First-principles data

Calculations on the gas-phase reaction RuO4 + SiCl(OSiH3)3 → RuO3(OSi(OSiH3)3)Cl (second reactant: a molecular model of a chloride; surface modeled: silica) with transition-state theory with Eckart tunneling on PW6B95-D3(BJ)//ωB97X-D3(BJ) (remark: not checked against measurements) yield a log10(k∞/cm³ molecule⁻¹ s⁻¹) at 100 °C of -32.8, a log10(k∞/cm³ molecule⁻¹ s⁻¹) at 200 °C of -29.1, a log10(k∞/cm³ molecule⁻¹ s⁻¹) at 300 °C of -26.7 and a log10(k∞/cm³ molecule⁻¹ s⁻¹) at 400 °C of -24.9.

With r2SCAN+rVV10, we obtain for MeCpPtMe3/Ni(111), bare surface (undissociated, 1.20 molecules/nm²) (remark: this method missed its lab check; partly dissociated, with a bond stretched by over 18%) an adsorption energy (negative if bound) of -1.96 eV.

Calculations on the reaction Hf* + 4 F* + 2 NH3(g) → Hf vacancy + HfF4(NH3)2(g) at a top Hf atom (originally bonded to 6 F) on amorphous-state HfOF2 (1.39 nm² supercell) with HSE06-D3(BJ)//r2SCAN+rVV10 (remark: not checked against measurements; one site of one small amorphous model) yield an overall ΔE per removed atom of 0.65 eV.

Calculations on interstitial H at the core of the 90° Shockley partial dislocation with In core atoms in InP (F-43m, cubic) (Burgers vector 1/6⟨112⟩, line along ⟨110⟩, glide plane (111), core structure: glide set, with the double-period reconstruction, one defect per 16.7 Å of line) with dielectric-dependent r2SCAN hybrid on r2SCAN geometries (remark: the same calculation in r2SCAN missed its lab check in Si; includes the potential of a charged line, which depends on the cell) yield an Eb to the dislocation (q = +1, Eb > 0 attractive) of 1.23 eV.

Calculations on an ordered monolayer of the phosphonic acid C2H7O3P (R-PO(OH)2 → RPO3H* + ½ H2, R = ethyl) on unmodified NiAl (110) surface (3.46 molecules/nm², 2 per cell) with r2SCAN+rVV10 on rev-vdW-DF2 geometries (remark: not checked against measurements) yield a reaction energy per molecule relative to the uncoated surface and gas-phase molecules (negative = favorable) of -2.45 eV and a work function of the bare surface of 4.88 eV.

With r2SCAN+rVV10, we obtain for a surface Ta atom (bonded to 5 N, and to Cl of the adsorbate; 0.6 Å below the adsorbate-free surface's top heavy atom) beside intact adsorbed AlMe2Cl on bare cubic TaN(100), distorted (coverage 0.65 per nm²) (remark: the thin slab distorts; the surface is metastable, as it has a lower form) a shortest Ta–N bond length of 2.22 Å, a longest Ta-N bond distance of 2.33 Å and a surface–adsorbate Ta–Cl bond length of 2.61 Å.

Calculations on a surface Zr atom (bonded to 6 O, and to Cl of the adsorbate; 1.3 Å below the adsorbate-free surface's top heavy atom; one of 3 alike) beside reacted SiMe2Cl2 (split into C2H6ClSi (on O and Zr) and Cl (on Zr)) on bare monoclinic-phase ZrO2 (-111) substrate (θ = 0.75 nm⁻²) with PBEsol ΔSCF on r2SCAN+rVV10 geometries (remark: its lab check passed, but had no case like this; other products may be lower; less sure for a transition metal in a compound) yield a ΔBE(Zr 3d5/2) vs. the substrate peak of 0.07 eV.

Calculations on a vacancy on the Ir sublattice in Al3Ir (P63/mmc, hexagonal) with PBEsol + transition-state theory with r2SCAN vibrations (remark: the same calculation in r2SCAN missed its lab check on diffusion in compounds; a lower path may exist; may depend on the cell's size; may not be converged with the cell's size; the crystal distorts easily, so it may depend on the cell) yield a lg D of the migrating defect in the [001] direction (c axis), D in cm² s⁻¹, 300 °C of -26.2.

Calculations on an O atom (neighbours Zn at 1.95 Å (which has 5 O), Zn at 1.99 Å (4 O), Zn at 2.02 Å (4 O), In at 2.08 Å (4 O); 2.54 Å from the defect) at interstitial H (charge -1; as H on metal; nearest metals Zn at 1.7 Å, In at 1.9 Å, In at 2.8 Å, Zn at 2.8 Å and Zn at 2.9 Å) in amorphous In-Zn oxide (In:Zn = 1:5) with HSE06 ΔSCF on r2SCAN geometries (remark: not checked against measurements; a learned potential made the glass; usually not the lowest form at this charge; without the cell's charged background, about 0.2 eV higher per unit of positive charge) yield an O 1s chemical shift in binding energy, referenced to the average of all O sites in the defect-free film of -0.35 eV.

With harmonic transition-state theory on RPBE//rev-vdW-DF2, we obtain for Al(CH3)2Cl_ads + CuCl_ads → Al(CH3)2Cl2_ads + Cu_ads on mixed Al/Cu-terminated θ-CuAl2(101) (remark: the surface itself rearranges; the path's real top is probably higher; only an estimate, as no saddle converged) a 200 °C forward rate constant per site at unit coverages, log10(k/s⁻¹) of 6.4, a 300 °C forward rate constant per site at unit coverages, log10(k/s⁻¹) of 7.4, a 400 °C forward rate constant per site at unit coverages, log10(k/s⁻¹) of 8.1 and a log10(k_rev/s⁻¹) at 300 °C, per site at unit coverages of 8.3.

Calculations on Ti substituting for Si at the (103)[010] symmetric tilt grain boundary in C11b MoSi2 (one solute atom per 0.99 nm²) with r2SCAN meta-GGA (remark: not checked against measurements) yield a free-surface minus interface segregation energy per solute atom (Rice-Wang, negative = embrittling), with the most stable site on either fracture surface of 0.16 eV, a ΔW_sep (solute at its lowest-energy fracture-surface site) of 0.03 J m-2 and a segregation energy at the free surface for the solute in its preferred site on either fracture surface, zero at a substitutional site in bulk MoSi2 (negative = segregates) of -1.35 eV.

Calculations on a vanadium-on-Ga substitution in beta-Ga2O3 (C2/m, monoclinic) (charge 0, spin 1, on the Ga site with 6 O at a mean 2.00 Å, about Cs symmetry, nucleus: Ga with 4 O at 1.83 to 1.86 Å, 3.34 Å from the atom with the most spin, mean of 2 alike) with HSE06 hybrid DFT (remark: the isotropic part lacks core polarization) yield a ⁶⁹Ga principal hyperfine coupling constant (smallest in magnitude) of 19.4 MHz, a ⁶⁹Ga principal hyperfine coupling constant (second largest in magnitude) of 19.6 MHz and a gallium-69 hyperfine parameter along the principal axis of strongest coupling of 23.0 MHz.

Calculations on a Ga atom (bonded to 4 O; 3.00 Å from the defect) (the lower in coupling of 2 such) at interstitial H (charge -1; as a hydroxyl; nearest metals Zn at 2.2 Å, Zn at 2.4 Å, Ga at 2.5 Å, Ga at 3.0 Å and Ga at 3.0 Å) in amorphous Ga-Zn oxide (Ga:Zn = 1:1) with LAK on r2SCAN geometries (remark: such values missed their lab check; a learned potential made the glass; metals trap two of the electrons; includes a lasting rearrangement of the glass) yield a nuclear quadrupole coupling constant C_Q of ⁷¹Ga of 14.0 MHz.

Calculations on the Be-B pair (Be_B–B_N) in h-BN (at the measured lattice, charge 0, spin 1/2, about Cs symmetry, nucleus: B with 2 B at 1.59 Å, part of the defect and with the most spin) with DD-PBE0 on HSE06 geometries yield an a_iso(¹¹B) of 70.3 MHz, a ¹¹B anisotropic hyperfine constant b (A∥ = a + 2b) of 34.6 MHz, a ¹¹B quadrupolar coupling constant CQ of -6.16 MHz and an integrated spin magnetization in the atom's Voronoi volume of 0.550 electrons.

With HSE06 hybrid DFT, we obtain for Se on a lattice site in C (Fd-3m, cubic) (charge -1, spin 1/2, about Cs symmetry, nucleus: Se with 4 C at 1.84 to 1.87 Å, part of the defect and with the most spin) (remark: this charge is never the stable one; probably depends on the cell's size; the isotropic part lacks core polarization; in a test radical the isotropic part was over 25% off the all-electron value) a selenium-77 hyperfine interaction tensor eigenvalue closest to zero of -113 MHz, a principal Se-77 HFCC of intermediate magnitude of -128 MHz and a largest-magnitude principal value of the ⁷⁷Se hyperfine tensor of 273 MHz.

Calculations on an O atom (bonded to 2 In and 1 Ga; 2.78 Å from the defect) at an O vacancy holding one H (charge -1; as H on metal; the missing O was bonded to 1 In and 2 Ga; nearest metals Ga at 1.8 Å, Ga at 2.0 Å, In at 2.4 Å, Ga at 2.8 Å and In at 3.1 Å) in amorphous oxide of In and Ga in the atomic ratio 2:1 with LAK on r2SCAN geometries (remark: such values missed their lab check; a learned potential made the glass; it may ionize in a larger cell; metals trap two of the electrons, and in HSE06 such forms are almost never as stable as charge +1) yield a C_Q(¹⁷O) of 5.00 MHz.

With r2SCAN meta-GGA, we obtain for an extra La atom in amorphous Ta50C25N25 (relaxed from the largest voids, mean over sites) (remark: a learned potential made the glass) a La Bader charge in the transition state for the lowest-barrier migration hop of 1.34 e, an atoms-in-molecules (AIM) volume of La at the saddle of the easiest diffusion jump of 18.7 Å3, an on-site magnetic moment of lanthanum at the saddle point of the lowest-activation-energy hop of 0 Bohr magnetons and a nearest-neighbor distance of La at the saddle point of the lowest-barrier hop of 2.34 Å.

With r2SCAN with half a core hole, we obtain for an O atom (neighbours Ga at 1.83 Å (which has 4 O), Ga at 1.88 Å (4 O), Zn at 2.06 Å (4 O); 2.06 Å from the defect) at an O vacancy (charge +2; the missing O was bonded to 3 Ga; nearest metals Ga at 2.1 Å, Ga at 2.1 Å, Ga at 2.6 Å, Ga at 2.8 Å and Zn at 2.9 Å) in amorphous oxide of Ga and Zn in the atomic ratio 2:1 (spectral broadening 1 eV, measured ZnO peak used as the energy calibration standard) (remark: such values missed their lab check; a learned potential made the glass) a rising-edge energy at 0.25 Mb in the O K-edge absorption spectrum of 532.44 eV, a normalized first moment of the O K-edge XAS spectrum over 528–548 eV of 538.91 eV and a X-ray energy at which the O K-edge absorption has its only peak of 537.7 eV.

With ωB97M-V/C-PCM//B3LYP-D4, we obtain for the aqueous cleavage of the Si-O bond of Si(OSiH3)(OH)2-OSiH3 (a cluster model of SiO2) by F⁻ (1 further explicit water, etchant at 1 mol/L, associative path) (remark: this method missed its lab check; with so few waters the barrier may be far off) a ΔG‡(25 °C, largest rise from reactants or any earlier minimum) of 47.0 kJ mol⁻¹ and a log10 of the per-bond transition state theory rate in s⁻¹ at 25 °C in 1 M etchant of 4.6.

Calculations on the band of the umbrella of CH3 bonded to Si (2 modes per cell) at the reacting site after the step O-H* + SiMe3(NC4H8) → O-SiMe2(NC4H8)* + CH4 on SiO2(101) (α-cristobalite, 4.9 single silanols/nm²) (1.6 nm² surface cell) with rev-vdW-DF2 (remark: not checked against measurements; the product may have lower forms) yield an integrated IR absorption intensity per cell, polarised along the surface normal of 19 km/mol.

Calculations on Cu solute substituting for Nb at the screw dislocation with Burgers vector 1/2⟨111⟩ in Nb (Im-3m, cubic) (b = 1/2⟨111⟩, line direction ⟨111⟩, defect spacing of 8.5 Å along the line) with RPBE on PBEsol geometries (remark: the same calculation in r2SCAN missed its lab check in other metals) yield a binding energy to the dislocation (positive = attractive) of 0.11 eV.

With HSE06 on r2SCAN+rVV10 geometries, we obtain for a freestanding (100)-oriented nonpolar Pbcn Hf0.5Zr0.5O2 thin film with a thickness of 6 cation layers (indexed with a = 4.9 Å, b = 5.7 Å, c = 5.2 Å, alternating Hf/Zr layers, coverage of 1 HF per 30 Å² surface cell on each side) (remark: not checked against measurements; the bare film is only metastable; sensitive to the arrangement of H) an ionisation energy change ΔIE from the bare film (bulk band-edge reference, two-face average) of 0.36 eV.

With r2SCAN meta-GGA, we obtain for the O-H pair (O_i–H_i) in polar orthorhombic HfO2 (Pca21, orthorhombic) (charge -3, C1 symmetry, local vibrational mode: the highest of 4) a Δω_harm (H→D at the defect) of -486.2 cm-1 and a ν(H)/ν(D) (harmonic, H → D at the defect) of 1.402.

With PBEsol ΔSCF on r2SCAN+rVV10 geometries, we obtain for a C atom (bonded to 2 H, C and Si) of intact adsorbed (3-aminopropyl)triethoxysilane on clean Cu(111) (θ = 0.67 nm⁻²) (remark: its lab check passed, but had no case like this) a BE(C 1s) relative to the Fermi edge with single-line experimental calibration of 284.37 eV.

Calculations on an In atom (with a share of the trapped electrons; neighbours O at 2.14, 2.31, 2.38, 2.38 and 2.39 Å; nearest metal Ga at 2.66 Å; 1.99 Å from the defect) at an O vacancy (charge 0; the missing O was bonded to 1 In and 2 Ga; nearest metals Ga at 1.4 Å, In at 2.0 Å, Ga at 2.7 Å, Ga at 2.9 Å and Ga at 3.3 Å) in amorphous In-Ga oxide (In:Ga = 1:5) with r2SCAN meta-GGA (remark: such values missed their lab check, which had only other elements; a learned potential made the glass) yield a ¹¹⁵In C_Q of -395 MHz and a η (EFG) of 0.20.

With rev-vdW-DF2 on r2SCAN+rVV10 geometries, we obtain for a single Pt adatom on free-standing pristine monolayer 1H-WSe2 under 4% biaxial tensile strain (remark: the same calculation in r2SCAN+rVV10 missed its lab check) a binding energy at the most stable site, relative to the free atom (positive = bound) of 3.04 eV.

With HSE06+rVV10 on r2SCAN+rVV10 geometries, we obtain for single Sc adatom on a free-standing pristine InSe monolayer (remark: the same calculation in r2SCAN+rVV10 missed its lab check; a lower state that displaces an atom of the sheet isn't counted) a binding energy at the most stable site, relative to the free atom (positive = bound) of 2.85 eV.

With r2SCAN+rVV10, we obtain for the reaction H(g) + CH3* → CH2* + H2(g) (abstraction by a radical) at a surface Si atom on otherwise H-covered 3C-SiC(001)-2×1 (a neighbouring Si bears H, 1.52 nm² cell) a transition-state interatomic distance of the H–H bond made in the reaction of 0.96 Å, a R(C-H) in the transition-state geometry, bond broken of 1.32 Å and a νi(TS), lower bound of 1230 cm-1.

Calculations on GaAlAs2 (P-4m2) containing 1.4×10²¹ Mg atoms/cm³ in place of 12.5% of the Ga atoms (periodically doped ordered alloy, neutral impurities, r2SCAN cell parameters from before doping, excluding SOC) with r2SCAN meta-GGA (remark: not checked against measurements) yield an εv − εF of 0.249 eV and a Fermi level position below the conduction band minimum of 1.838 eV.

Calculations on a metal with a share of the trapped electrons at interstitial H (charge -1; with two electrons trapped on metals) in In-Ga-Zn oxide (amorphous, 2:3:1 metal atomic ratio) with HSE06 ΔSCF on r2SCAN geometries (remark: not checked against measurements; a learned potential made the glass; without the cell's charged background, about 0.2 eV higher per unit of positive charge; some sites may ionize in a larger cell; some sites aren't minima in HSE06; most sites include a lasting rearrangement of the glass; most sites are probably less stable than at charge +1) yield a site-averaged Ga 2p CLS (20 Ga sites, site BE minus mean Ga BE in the defect-free film) of -0.57 eV, a minimum Ga 2p core-level shift (CLS) across 20 Ga sites, referenced to the mean Ga binding energy in the defect-free film of -1.00 eV and a Ga 2p core-level shift (CLS) from the mean Ga 2p BE of the defect-free film, maximum across the 20 sites that are Ga of 0.13 eV.

Calculations on a periodically ordered alloy containing 1 Sn_Ge per 16 Ge lattice sites in Ge (Fd-3m, cubic) (neutral Ge15Sn supercell, space group R3m, uniaxial tension along [111], all other stress components relaxed) with DFT (PBEsol) (remark: not checked against measurements; earlier instabilities weren't tested) yield an ideal tensile strength (first maximum of the true stress) of 12.6 GPa, an engineering strain corresponding to the ideal tensile strength of 17.5 % and a relative change in ideal tensile strength (ITS) compared with the undoped material of -7.5 %.

With HSE06 + one-dimensional multiphonon theory, we obtain for Zn on Si's site next to interstitial C in diamond cubic Si (Fd-3m) (net spin 1 μB at charge +1 and 0 μB at charge 0) (remark: it has rearranged away from the named sites; the same atoms are lower as another defect; such values missed their lab check badly, and real capture can be far faster) a hole capture cross section by direct multiphonon emission at room temperature for the defect in charge state 0 of 5.1e-16 cm², a hole capture cross section by direct multiphonon emission at 150 K for the defect in charge state 0 of 5.7e-16 cm², a hole capture cross section by direct multiphonon emission at 450 K for the defect in charge state 0 of 4.2e-16 cm², a direct multiphonon hole capture coefficient at room temperature for the defect in charge state 0 of 7.9e-09 cm³/s and a thermal activation energy of σp near 300 K, hole capture by the defect in charge state 0 of -0.01 eV.